First-principles data

transition-state theory on rev-vdW-DF2//r2SCAN+rVV10 gives the reaction O-H* + (O)2Zr(C5H5)(NMe2)* → (O)3Zr(C5H5)* + HNMe2 (later ligand exchange; following O-H* + ZrCp(NMe2)3 → O-Zr(C5H5)(NMe2)2* + HNMe2 and then O-H* + O-Zr(C5H5)(NMe2)2* → (O)2Zr(C5H5)(NMe2)* + HNMe2; the grafted Zr is bonded to three O of the surface) on m-ZrO2(-111) surface hydroxylated with 4.5 bridge-bonded OH per nm² (periodic surface cell, 1.33 nm²) (remark: r2SCAN+rVV10 missed its lab check on barriers; the products lie above the transition state) a log10[k(100 °C)/s⁻¹] of 0.3, a log10[k(200 °C)/s⁻¹] of 2.9, a log10[k(300 °C)/s⁻¹] of 4.7 and a log10[k(400 °C)/s⁻¹] of 5.9.

RPBE gives a single W adatom on Cu(100) under 1.5% of biaxial tension (remark: the same calculation in r2SCAN+rVV10 missed its lab check on metal adatoms; functionals disagree on its spin) an adatom binding energy relative to the free atom (negative = bound) of -3.015 eV.

r²SCAN gives an O atom (of a hydroxyl; neighbours Zn at 1.93 Å (which has 4 O), Zn at 2.05 Å (5 O), Zn at 2.06 Å (4 O); H at 0.984 Å; 0.98 Å from the defect) at interstitial H (charge +1; as a hydroxyl; nearest metals Zn at 2.3 Å, Zn at 2.6 Å, Zn at 2.6 Å, In at 2.7 Å and In at 2.8 Å) in amorphous phase of In-Ga-Zn-O with 1:1:2 cation stoichiometry (remark: not checked against measurements; a learned potential made the glass; without the cell's charged background, about 0.2 eV higher per unit of positive charge; with the core hole its sign may differ) an O 1s BE shift (initial state only) vs. mean O BE of the defect-free film of 0.54 eV and a ΔEB(O 1s, initial state) with respect to the same site in the defect-free cell of 0.98 eV.

HSE06 predicts that silicon-site zinc (Zn_Si) in β-trisilicon tetranitride (P6_3/m) (charge 0, spin 1, about Cs symmetry, nucleus: Zn with 4 N at 1.89 to 1.99 Å, part of the defect, 1.95 Å from the atom with the most spin) (remark: the isotropic part lacks core polarization) has a principal component of A(⁶⁷Zn) with the smallest absolute value of -16.0 MHz, a ⁶⁷Zn HFC tensor eigenvalue of intermediate magnitude of -17.6 MHz and a largest-magnitude principal value of the ⁶⁷Zn hyperfine tensor of -19.2 MHz.